Calculations on random substitution of aluminum by bromine in Al in Fm-3m (N_defects/N_sites = 2.9/100) with DFT (PBEsol) (remark: many defects may have changed form on relaxing) yield a typical Br–Br nearest-neighbor distance of 4.52 angstrom, a typical shortest Br–Al distance for each Br atom of 2.63 angstrom and a typical Al–Al nearest-neighbor distance of 2.79 angstrom.